Simulation summary

O vacancy with 2 of its neighboring O swapped for 2 N, near the a-SiO2/a-InGaZnO4 interface, d_int = 0.8 Å (in a-InGaZnO4, from interface #1) / r2SCAN meta-GGA (remark: one site in one model; involves a charge at which two N have bonded as N2 or its anion; includes a wider rearrangement of the stack; an unsure charge correction; its depth differs with its charge; the same calculation in HSE06 missed its lab check) / defect level (+6/0) above EV of a-InGaZnO4 1.10 eV / defect level (+5/0) above EV of a-InGaZnO4 1.12 eV
O interstitial near the amorphous Al2O3/amorphous InGaZnO4 interface, on the a-InGaZnO4 side, 4.4 Å from interface 1, bonds: 2 O at charge +2, 2 Ga and 1 Zn at charge -2 / TASK (remark: one site in one model; one charge is only metastable; the glass itself may hold the carrier; includes a wider rearrangement of the stack; the defect moves or rebonds away from this site; its depth differs with its charge; the same calculation in HSE06 missed its lab check) / defect level (+2/0) above EV of a-InGaZnO4 -0.20 eV
C_O defect near the interface between amorphous HfO2 and the amorphous InGaZnO4 beneath it, d_int = 3.1 Å (in a-InGaZnO4, from interface #1) / HISS (remark: one site in one model; one charge is only metastable; the glass itself may hold the carrier; includes a wider rearrangement of the stack; the same calculation in HSE06 missed its lab check) / defect level (0/-1) above EV of a-InGaZnO4 4.05 eV